Computed values

With r2SCAN+rVV10, we obtain for a free-standing (100) film of 6 cation layers cut from β (C2/m) Ga2O3 (indexed on a 12.2 × 3.0 × 5.8 Å cell, 2×1 cell, with 4 HF taken up on each face per 35 Å² cell) (remark: not checked against measurements) a surface stress along the cell's 6.08 Å edge (positive if tensile) of -0.69 N/m, a surface stress perpendicular to the cell's 6.08 Å edge (positive if tensile) of 0.24 N/m and a magnitude of the shear surface stress along the cell's 6.08 Å edge of 0.00 N/m.